Calculations on a platinum interstitial in wurtzite beryllia with HSE06 yield a closest platinum–beryllium distance, charge state -4 of 2.02 angstrom.